Simulation summary

r²SCAN+rVV10//rev-vdW-DF2 run on MoO3 adsorbed on Mo(321), 1.11 nm² cell (remark: not checked against measurements; at best metastable in rev-vdW-DF2; lies above a mixture of thinner and denser layers in rev-vdW-DF2) finished: average adsorption energy per adsorbate at a coverage of 1.8 nm⁻² (negative if bound) = -8.02 eV, average adsorption energy per adsorbate at a coverage of 2.7 nm⁻² (negative if bound) = -8.12 eV